Simulation summary

With RPBE//rev-vdW-DF2, we obtain for a layer of F atoms on the Al-terminated (110) facet of D0₂₃-type ZrAl3 (slab area 1.47 × 10⁻¹⁴ cm² per cell) (remark: not checked against measurements) an integral formation energy per adsorbate at 0.7 nm⁻², referred to gaseous F2 of -4.31 eV and an integral formation energy per adsorbate at 2.0 nm⁻², referred to gaseous F2 of -4.33 eV.

Calculations on an O atom (bonded to 2 In and 1 Ga; to 3 In and 1 Ga without the defect; 3.26 Å from the defect) at an O vacancy holding one H (charge -1; as H on metal; the missing O was bonded to 4 In; nearest metals In at 2.0 Å, In at 2.2 Å, In at 2.4 Å, In at 2.6 Å and Ga at 3.4 Å) in amorphous indium-gallium oxide (2:1 In:Ga) with LAK on r2SCAN geometries (remark: such values missed their lab check; a learned potential made the glass; it may ionize in a larger cell; metals trap two of the electrons, and in HSE06 such forms are almost never as stable as charge +1; includes a lasting rearrangement of the glass) yield a ¹⁷O QCC (C_Q) of 4.62 MHz.

Calculations on a Si atom (in ClSi; bonded to Cl, and to 2 N of the surface) of reacted SiCl2 (split into ClSi (on N and Ta) and Cl (on Ta)) on bare cubic TaN(100), distorted (coverage 0.65 per nm²) with r2SCAN ΔSCF on r2SCAN+rVV10 geometries (remark: not checked against measurements; the thin slab distorts; the surface is metastable, as it has a lower form; includes a rearrangement of the slab; the slab is probably too thin, so it may be 0.4 eV off; other products may be lower) yield an EB(Si 2p3/2) + Φ(adsorbate-free surface) − EB(Si 2p3/2 of Si bonded to 2 Cl in gas-phase SiCl2) of -5.43 eV, a Si 2p3/2 binding-energy shift excluding final-state relaxation, with the pre-adsorption surface work function added (reference: Si bonded to 2 Cl in gas-phase SiCl2) of -2.06 eV and a final-state (FS) term of the Si 2p3/2 CLS (ref. Si bound to 2 Cl in SiCl2 gas, adsorbate-free surface WF added) of -3.37 eV.

Calculations on Mo on Si's site in NiSi2 (Fm-3m) (rich limits set by the pure elements or spontaneous vacancies, ignoring other compounds) with RPBE on r2SCAN geometries (remark: not checked against measurements) yield a solution energy of Mo under Ni-rich conditions, relative to bulk Mo of 0.69 eV and a solution energy of Mo under Si-rich conditions, relative to bulk Mo of 1.16 eV.

Calculations on the (Mg_{Al} + Si_{Al}) complex in α-Al2O3 (charge +1, spin 1/2, about C1 symmetry, nucleus: Si with 6 O at 1.76 to 1.89 Å, part of the defect, 5.56 Å from the atom with the most spin) with r2SCAN on HSE06 geometries (remark: the isotropic part lacks core polarization) yield an isotropic HFCC of ²⁹Si of 0.08 MHz and an anisotropic ²⁹Si hyperfine constant b (A∥ = a + 2b) of -0.07 MHz.

With r2SCAN+rVV10 with HSE06 band edges, we obtain for Sn on Mg's site in MgZnSe2 (P-4m2) (an ordered alloy) (remark: the host's gap may be too narrow) a (2+/1+) CTL above the VBM of 1.37 eV, a (2+/1+) CTL below the CBM of 1.57 eV, a (1+/0) CTL above the VBM of 1.78 eV and a (1+/0) CTL below the CBM of 1.16 eV.

Calculations on an O atom (bonded to H, and to 4 Cu of the surface) of intact adsorbed OH on pristine copper (100) substrate (adsorbate coverage of 0.99 per nm²) with PBEsol ΔSCF on r2SCAN+rVV10 geometries (remark: not checked against measurements) yield an EB(O 1s) + Φ(adsorbate-free surface) − EB(O 1s of O bonded to 2 H in gas-phase H2O) of -3.71 eV.

Calculations on an adsorbed Sn3 cluster on otherwise adsorbate-free wurtzite ZnO(10-10) (most stable configuration found, no reaction with the surface) with r2SCAN+rVV10 (remark: this method missed its lab check) yield a cluster binding energy per atom with respect to atoms in vacuum (> 0 if bound) of 3.22 eV.

With r2SCAN+rVV10, we obtain for a C atom (in C4H12HfN2; bonded to 3 H and N; one of 4 alike) of the adsorbed product of the step O-H* + O-Hf(NMe2)3* → (O)2Hf(NMe2)2* + HNMe2 (earlier: Hf(NMe2)4 binds at O-H and loses NMe2 as HNMe2) on hydroxylated m-ZrO2(-111) at a bridging OH coverage of 4.5 nm⁻² (adsorbate coverage of 0.75 per nm²) (remark: the product may have lower forms) a shortest C–H bond of 1.09 Å, a distance from C to its farthest bonded H neighbor of 1.10 Å, a bond length d(C-N) of 1.45 Å and a height z (z = 0 at the top heavy atom of the adsorbate-free surface) of 2.5 Å.

Calculations on the (W_{In} + Zn_{In}) complex in cubic In2O3 (net charge +2, at the In lattice position having 6 O atoms 2.13 to 2.23 Å away) with DFT (r2SCAN) yield a q_Bader(In) for one atom 4.3 Å from the defect center of 1.94 e and a q_Bader(In) for one atom 4.9 Å from the defect center of 1.94 e.

Calculations on an ordered alloy formed by replacing 1 out of every 8 P atoms with C in indium phosphide (InP) (F-43m) (electrically neutral F-43m cell of In8P7C, shear loading along [11-2] on (111), fully relaxed apart from the imposed shear) with DFT (r2SCAN) yield a strain energy at 38.5% shear strain of 179.7 meV/atom.

With r2SCAN on HSE06 geometries, we obtain for the (Be_{Ga} + Ca_{Ga}) complex in beta-Ga2O3 (C2/m) (charge -1, spin 1/2, on the Ga site with 4 O at a mean 1.84 Å and the Ga site with 6 O at a mean 2.00 Å, about C1 symmetry, nucleus: Ga with 6 O at 1.92 to 2.06 Å, 2.06 Å from the atom with the most spin) a CQ(⁶⁹Ga) of 15.8 MHz and a N↑ − N↓ in the atom's Voronoi cell of -0.006 electrons.

Calculations on the Si-N cleavage reaction in silicon nitride wet etching by aqueous HF2⁻ (model cluster Si(NH2)2(OH)-NHSiH3) (1 M etchant, 6 more waters treated explicitly, associative channel) with r2SCAN-D4/SMD//B3LYP-D4 (remark: this method missed its lab check; the change with temperature is unreliable; probably overstates the barrier, as another protonated group would leave first; a lower path may exist; ωB97M-V's Si-N barriers are far below those from measured etch rates) yield a log10 of the Eyring rate constant per bond (s⁻¹) at 80 °C and 1 M etchant of 5.1.

With PBE0-D3(BJ)/SMD//B3LYP-D4, we obtain for the aqueous oxidation of the Si-H bond of Si(CH3)3-H (a cluster model of hydrogen-rich SiC or SiCO) by HO2⁻ (3 additional explicit water molecules, 1 M etchant, stepwise oxidation) (remark: this method missed its lab check) a G(reactant complex) − G(separated reactants) at 25 °C of 18.3 kJ/mol, a ΔG at 25 °C from the separated reactants to the first transition state (Si–O bond formation with hydrogen transfer) of 104.8 kJ/mol, a relative free energy ΔG of the adduct IM1 at 25 °C (separated reactants taken as zero) of 93.6 kJ/mol, a Gibbs free energy of TS2 (Si–H bond cleavage) relative to the separated reactants at 25 °C of 98.3 kJ/mol, a relative free energy of the bond-cleaved second intermediate bearing a new group on its center (25 °C, sum of isolated reactants set to zero) of 33.6 kJ/mol and a Gibbs energy of the third transition state relative to the separated reactants (H-O forming and O-O breaking, 25 °C) of 103.4 kJ/mol.

With r2SCAN+rVV10, we obtain for a single phosphorus atom on the (100) face of tungsten (remark: the slab's magnetism may be an artefact) a d_min(adatom–W) at the saddle point of the lowest-energy hopping path of 2.37 Å, a height h at the TS of the most favorable hop, above the top atom of the clean surface of 1.80 Å, a net atomic charge from Bader analysis at the saddle of the easiest hop of -0.78 e and a Hirshfeld spin moment (absolute value) of the diffusing adatom at the top of the lowest hopping barrier of 0.00 μB.

With transition-state theory on RPBE with r2SCAN+rVV10's prefactor, we obtain for a single tungsten atom on the (100) face of niobium (remark: the same calculation in r2SCAN+rVV10 missed its lab check on barriers) a Γ_hop per path in the easiest direction at 25 °C of 1.1e-11 s⁻¹, a Γ_hop per path in the easiest direction at 100 °C of 5.7e-07 s⁻¹, a Γ_hop per path in the easiest direction at 250 °C of 0.14 s⁻¹ and a Γ_hop per path in the easiest direction at 400 °C of 130 s⁻¹.